First-principles data

Q: What does LAK give for a neutral Ba vacancy in LiBa2PtO6 (Fm-3m) (40-atom cell)?
A: The density of states within about 0.4 eV of the Fermi level is 0.754 states/eV per atom.